First-principles data

Crystal; Space group; System; Functional; Remark; Result
L10 NiPt; -; sulfur dissolved at low concentration; r2SCAN meta-GGA; it replaces Pt; "ΔH_soln (at solute saturation) 2.06 eV; volume change of the host lattice 0.5 Å³ per solute atom; magnetic moment of the solute atom 0.1 Bohr magnetons"
CaCrP2O7; No. 2; (001) facet, terminated by CaO over O; r2SCAN+U; -; site-projected magnetic moment of the outermost Cr atoms 3.12 Bohr magnetons
Y4Si2O7S3; I41/amd; (101) surface, ending in half a plane of S over Si, from the bulk band edges; r2SCAN meta-GGA; -; ionisation energy 5.75 eV
Si; -; interstitial Sn (Sn_i) diffusion, charge state 0; r2SCAN meta-GGA; In r2SCAN a form with the displaced host atom further from the guest, or the host further rearranged, lies up to 0.1 eV below the lowest compact form; barrier to long-range migration in three dimensions 0.73 eV
SrZnPF; No. 129; (101) facet, terminated by Sr over ZnF, from the bulk band edges; r2SCAN meta-GGA; -; ionisation energy 2.70 eV
CuInTeS; Cc; (11-1) surface, ending in Cu over Te, from the bulk band edges; HSE06 hybrid DFT; -; conduction band minimum below the vacuum level 4.43 eV
CaAu2GeS4; No. 23; -; r2SCAN+rVV10; -; "area-normalized exfoliation energy 25.2 meV/Å²; exfoliation energy per atom 137 meV/atom; ionisation energy of the monolayer 6.24 eV; monolayer electron affinity 3.82 eV"
indium aluminum antimonide (In3AlSb4); No. 121; neutral Sb vacancy defect (VSb), Sb-rich limit; r2SCAN+rVV10; -; "defect formation energy without geometry optimisation 3.54 eV; change in total magnetization 0.9 Bohr magnetons"
MnSiO3; C2/c; (010) surface, ending in MnO2 over Mn, from the bulk band edges; HSE06 hybrid DFT; -; conduction band minimum below the vacuum level 2.32 eV
calcium actinium silver telluride (CaAcAgTe3); No. 11; Li atom occupying a Ca lattice site (LiCa), in the growth environment that most promotes this defect; r2SCAN+rVV10 with HSE06 band edges; -; "energy of formation for net charge 0 with the electron chemical potential at the VBM 0.99 eV; energy of formation for net charge -1 with the electron chemical potential at the VBM 1.03 eV"
NdOCl; P4/nmm; Nd vacancy; r2SCAN with HSE06 band edges; -; "zero-phonon line (ZPL) for electron capture at q = -2 3.90 eV; reorganization energy for electron capture by the q = -2 defect 1.13 eV; average phonon energy ⟨ħω⟩ for electron trapping at a defect of charge -2 35 meV; lower limit on the Huang–Rhys factor for electron capture by a center of charge -2 32.5; classical CC-diagram barrier to nonradiative electron trapping by a defect of charge -2 1.70 eV; peak emission energy E_em for electron capture at charge -2 (if radiative) 2.77 eV"
aluminum nitride (AlN); -; Zn–C defect pair (ZnAl–CN); HSE06 hybrid DFT; C_N–Zn_Al(+3) has rearranged away from the named sites; binding energy (C_N³⁺ + Zn_Al⁰ → (C_N-Zn_Al)³⁺, positive means attraction) 3.28 eV
alpha-TeO2; -; S atom occupying an O lattice site (SO); HSE06 hybrid DFT; further charges may be stable; "(4+/0) transition level above the valence band 1.46 eV; (4+/0) transition level below the conduction band 2.70 eV; (0/2-) transition level above the valence band 3.29 eV; (0/2-) transition level below the conduction band 0.87 eV"
Cd4Te3S; Pmn21; (010) surface, ending in Cd over Te; r2SCAN+rVV10; -; surface energy γ 0.39 J m-2
half-Heusler LaPdBi; -; Te atom occupying a Bi lattice site (TeBi), in the growth environment that most promotes this defect; r2SCAN+rVV10 with HSE06 band edges; -; "energy of formation for net charge +1 with the electron chemical potential at the VBM 0.12 eV; energy of formation for net charge 0 with the electron chemical potential at the VBM 0.59 eV"
YAG (Y3Al5O12); No. 230; O interstitial (O_i); r2SCAN with HSE06 band edges; further charges may be stable; photoluminescence linewidth at 300 K for recombination of a valence-band hole with the defect in charge state -2 0.72 eV
AgInTeSe; No. 160; (11-20) facet, terminated by AgInTeSe over AgInTeSe; r2SCAN+rVV10; -; E_vac − E_F 4.86 eV
palladium silicide (Pd2Si); No. 62; (100) facet, terminated by Pd over Pd and 2 Si; r2SCAN meta-GGA; -; surface energy γ 1.54 J m-2
moissanite-6H (SiC); -; Si vacancy defect (VSi), 2b site (1/3, 2/3, 0.17); HSE06 hybrid DFT; -; emission linewidth at 300 K for electron capture by the +2 charge state 0.43 eV
2H-MoSeS; No. 186; N atom occupying a S lattice site (NS); r2SCAN+rVV10 with HSE06 band edges; -; "no. of unpaired e⁻ (charge 0) 1; no. of unpaired e⁻ (charge -1) 0.00"
beta-ZrNBr; -; (0001) facet, terminated by Br over Zr, from the bulk band edges; HSE06 hybrid DFT; -; ionisation energy 6.75 eV
magnesium bismuth antimonide (Mg3BiSb); No. 156; (0001) facet, terminated by half a plane of Mg over Sb, from the bulk band edges; r2SCAN+rVV10; -; conduction band minimum below the vacuum level 3.29 eV
RbZn(HSeO3)2Cl; No. 13; Cl vacancy defect (VCl); r2SCAN with HSE06 band edges; -; "(1+/0) donor level above the valence band 4.18 eV; (1+/0) donor level below the conduction band 1.72 eV; (0/1-) acceptor level above the valence band 4.25 eV; (0/1-) acceptor level below the conduction band 1.65 eV"
NaZnPO4; No. 14; Mg atom occupying a Na lattice site (MgNa), in the growth environment that most promotes this defect; r2SCAN with HSE06 band edges; further charges may be stable; "energy of formation for net charge +1 with the electron chemical potential at the VBM -2.79 eV; energy of formation for net charge 0 with the electron chemical potential at the VBM 2.15 eV"
Tl3VSe4; I-43m; Pb on Tl's site; r2SCAN+rVV10 with HSE06 band edges; -; "no. of unpaired e⁻ (charge +1) 0.00; no. of unpaired e⁻ (charge 0) 1; no. of unpaired e⁻ (charge -1) 2"
β-WSi2; -; (10-11) facet, terminated by half a plane of Si over Si, from the bulk band edges; r2SCAN meta-GGA; -; ionisation energy 4.52 eV
zinc selenide (ZnSe); -; interstitial B (B_i) diffusion, charge state +1; HSE06 hybrid DFT; this method missed its lab check; E_mig for diffusion in three dimensions 0.79 eV
Mg2(BO3)F; No. 62; (110) facet, terminated by half a plane of O over B, from the bulk band edges; r2SCAN meta-GGA; -; ionisation energy 6.41 eV
CaGa2As2; P63/mmc; S on As's site, in the growth that favours it most; r2SCAN with HSE06 band edges; -; energy of formation for net charge +1 with the electron chemical potential at the VBM 1.86 eV
AgGa3As2Se2; No. 115; H in an interstitial position (H_i), in the growth environment that most promotes this defect; r2SCAN with HSE06 band edges; further charges may be stable; "energy of formation for net charge +1 with the electron chemical potential at the VBM 1.01 eV; energy of formation for net charge -1 with the electron chemical potential at the VBM 2.85 eV"
B-Nb2O5; -; F atom occupying an O lattice site (FO), frac. coords [0.11, 0.45, 0.97], Wyckoff symbol 8f; r2SCAN with HSE06 band edges; further charges may be stable; "no. of unpaired e⁻ (charge +1) 0.00; no. of unpaired e⁻ (charge 0) 1"
stannite-type CuZn2GaSe4; -; (101) facet, terminated by half a plane of Cu over Se, from the bulk band edges; HSE06 hybrid DFT; -; ionisation energy 5.82 eV